Crystal, System, Method, Remark, Result
polar orthorhombic ZrO2 (space group 29) with cation-site Mg at 3.12% and compensating O vacancies on 1.56% of the O sublattice, "(111) film, -1% biaxial strain, one Zr31MgO63 SQS", r²SCAN+rVV10, not checked against measurements, lattice constant a 5.240 Å; lattice constant b 5.047 Å; lattice constant c 5.075 Å
polar orthorhombic (Pca21) Hf0.5Zr0.5O2 with Gd on 6.25% of the cation sites and compensating vacancies on 1.56% of the O sites, "stress-free, one quasi-random Hf15Zr15Gd2O63 cell, single domain, axis 1 the long one and 3 along the polarization as counted from fluorite", r2SCAN, not checked against measurements, piezoelectric constant e33 -1.34 C/m²; piezoelectric constant e31 -1.61 C/m²; piezoelectric constant e32 -1.62 C/m²; piezoelectric constant e15 -0.26 C/m²; piezoelectric constant e24 0.64 C/m²
cation–anion co-doped tetragonal ZrO2 (P42/nmc) with Gd on 12.5% of cation sites and F on 6.25% of anion sites, "σ = 0, single SQS configuration, Zr28Gd4O60F4", PBEsol, "not checked against measurements; the tetragonal cell is distorted, and is tetragonal only on average", shortest edge of the pseudocubic cell 5.127 Å; middle edge of the pseudocubic cell 5.128 Å; longest edge of the pseudocubic cell 5.212 Å
hydroxylated α-Al2O3(0001) surface with 15.3 bridging OH groups per nm², "surface O atom (bonded to 2 Al, and to C of the adsorbate; accepting an H bond from O; level with the adsorbate-free surface's top heavy atom) beside reacted CH2 (turned into CH3 (with H from the slab, on O)), adsorption density 0.73 nm⁻²", r²SCAN on r²SCAN+rVV10 geometries, other products may be lower, "Bader charge of O (ground state) -1.39 e; Bader charge of O (with the core hole, counting its charge) -0.80 e"